DFT results

## Mn2O8WZr in Cmmm, (010) face, 3.5 Å film
PBEsol results
remark: not the ground state
maximum spin magnetic moment on a single atom: 3.292 Bohr magnetons

## PtTe in R-3m, substitutional I impurity at the Te site (I_Te), 1 in 26
r2SCAN results
DOS within ~0.4 eV of EF: 0.419 states/eV per atom